{"formula": "TiSi₂", "sg": "Fddd, no. 70", "case": "titanium atoms randomly occupying silicon lattice sites, 11.9 per 100 lattice sites, or 18% of the Si sites", "xc": "DFT-PBEsol", "remark": "a cell changed shape, which a film might not allow", "rms displacement u_rms of atoms from their lattice sites [Å]": 0.19, "largest principal strain against the perfect crystal at equal volume (in any cell, uncertain by up to 2 points) [%]": 3.4}
{"formula": "RuAl", "sg": "Pm-3m, no. 221", "case": "random distribution of ruthenium vacancies, 6.1 per 100 lattice sites, or 12% of the Ru sites", "xc": "DFT-PBEsol", "rms displacement u_rms of atoms from their lattice sites [Å]": 0.04, "largest principal strain against the perfect crystal at equal volume (in any cell, uncertain by up to 2 points) [%]": 0.2}
{"formula": "NiAl", "sg": "Pm-3m, no. 221", "case": "anti-site disordering, long-range order parameter 0.51, where 1 is ordered and 0 random", "xc": "DFT-PBEsol", "remark": "a cell changed shape, which a film might not allow", "rms displacement u_rms of atoms from their lattice sites [Å]": 0.37, "largest principal strain against the perfect crystal at equal volume (in any cell, uncertain by up to 2 points) [%]": 7.9}
{"formula": "TiSi", "sg": "Pnma, no. 62", "case": "oxygen atoms inserted at random interstitial positions, 6.2 per 100 lattice sites", "xc": "DFT-PBEsol", "rms displacement u_rms of atoms from their lattice sites [Å]": 0.10, "largest principal strain against the perfect crystal at equal volume (in any cell, uncertain by up to 2 points) [%]": 1.9, "average number of Si neighbors per interstitial atom": 1, "average number of Ti neighbors per interstitial atom": 3}
{"formula": "HfN", "sg": "Fm-3m, no. 225", "case": "oxygen atoms randomly occupying nitrogen lattice sites, 12.0 per 100 lattice sites, or 24% of the N sites", "xc": "DFT-PBEsol", "rms displacement u_rms of atoms from their lattice sites [Å]": 0.06, "largest principal strain against the perfect crystal at equal volume (in any cell, uncertain by up to 2 points) [%]": 0.2}
{"formula": "CoSi₂", "sg": "Fm-3m, no. 225", "case": "random distribution of silicon vacancies, 5.8 per 100 lattice sites, or 9% of the Si sites", "xc": "DFT-PBEsol", "rms displacement u_rms of atoms from their lattice sites [Å]": 0.20, "largest principal strain against the perfect crystal at equal volume (in any cell, uncertain by up to 2 points) [%]": 0.9}
{"formula": "Rh", "sg": "Fm-3m, no. 225", "case": "hydrogen atoms inserted at random interstitial positions, 12.0 per 100 lattice sites", "xc": "DFT-PBEsol", "rms displacement u_rms of atoms from their lattice sites [Å]": 0.04, "largest principal strain against the perfect crystal at equal volume (in any cell, uncertain by up to 2 points) [%]": 0.1, "average number of Rh neighbors per interstitial atom": 6}
{"formula": "TaN", "sg": "Fm-3m, no. 225", "case": "silicon atoms randomly occupying tantalum lattice sites, 12.0 per 100 lattice sites, or 24% of the Ta sites", "xc": "DFT-PBEsol", "remark": "the perfect host distorts too; part may come from the host's own distortion; many defects may have changed form on relaxing", "rms displacement u_rms of atoms from their lattice sites [Å]": 0.32, "largest principal strain against the perfect crystal at equal volume (in any cell, uncertain by up to 2 points) [%]": 1.4}
{"formula": "Al3Li", "sg": "Pm-3m", "case": "antisite disorder, long-range order parameter 0.74, where 1 is ordered and 0 random", "xc": "DFT-PBEsol", "rms displacement u_rms of atoms from their lattice sites [Å]": 0.03, "largest principal strain against the perfect crystal at equal volume (in any cell, uncertain by up to 2 points) [%]": 0.4}
{"formula": "CoSi", "sg": "P2₁3, no. 198", "case": "germanium atoms randomly occupying silicon lattice sites, 6.2 per 100 lattice sites, or 12% of the Si sites", "xc": "DFT-PBEsol", "rms displacement u_rms of atoms from their lattice sites [Å]": 0.03, "largest principal strain against the perfect crystal at equal volume (in any cell, uncertain by up to 2 points) [%]": 0.1}
{"formula": "Pd₂Si", "sg": "P-62m, no. 189", "case": "silicon atoms randomly occupying palladium lattice sites, 5.8 per 100 lattice sites, or 9% of the Pd sites", "xc": "DFT-PBEsol", "remark": "part may come from the host's own distortion; many defects may have changed form on relaxing; a cell changed shape, which a film might not allow", "rms displacement u_rms of atoms from their lattice sites [Å]": 0.25, "largest principal strain against the perfect crystal at equal volume (in any cell, uncertain by up to 2 points) [%]": 8.8}
{"formula": "W₂N", "sg": "I4₁/amd, no. 141", "case": "random distribution of tungsten vacancies, 12.0 per 100 lattice sites, or 18% of the W sites", "xc": "DFT-PBEsol", "rms displacement u_rms of atoms from their lattice sites [Å]": 0.16, "largest principal strain against the perfect crystal at equal volume (in any cell, uncertain by up to 2 points) [%]": 1.7}